First-principles data

Compound & Symmetry & Theory & Remark & Formation energy per atom [eV atom⁻¹] \\
\hline
hexagonal Li5 Mg1 & P6̄2m & SevenNet-0 (machine-learned potential) & - & 0.0 \\
rhombohedral As2 Ga5 P2 Sb1 & R3m & vdW-DF3-opt1 & doubtful: it includes the strain energy of another functional's geometry & -0.3 \\
monoclinic Al1 Nb1 & P2₁/m & HSE06 hybrid DFT & doubtful: it includes the strain energy of another functional's geometry & -0.4 \\
BaCa2C3N6 & C2/m & PET-OMAD-S (machine-learned potential) & - & -0.9 \\
monoclinic Cd1 Mg2 Sn1 Te4 & P2/m & DFT (PBEsol) & - & -0.5 \\
orthorhombic Al4 As2 In1 P3 & Imm2 & DFT (PBEsol) & - & -0.4 \\
monoclinic Br2 I1 In1 & Cm & MACE-MPA-0+D3(BJ) (machine-learned potential) & - & -1.0 \\
trigonal Mo3 S3 Se2 Te1 & P3m1 & r2SCAN+rVV10 & - & -0.6 \\
Ba2ScTiO6 & Fm-3m & DFT-LDA & - & -3.4 \\
tetragonal P2 Sc1 Zr1 & P4/mmm & DFT-LDA & - & -1.6 \\
cubic Au1 Li2 Zn1 & F4̄3m & HSE06 hybrid DFT & - & -0.4 \\
CeSH & P63/mmc & DFT-LDA & - & -1.6 \\
GaAl5N5Sb & P3m1 & DFT-LDA & - & -1.2 \\
tetragonal Ga3 Mg1 Sr1 & I4̄m2 & r2SCAN meta-GGA & - & -0.5 \\
monoclinic Mo1 S4 Zr1 & Pm & r2SCAN meta-GGA & doubtful: it includes the strain energy of another functional's geometry & -1.2 \\
BaLaAg2Sb2 & P-3m1 & PET-MAD-S 1.6 (machine-learned potential) & - & -0.9 \\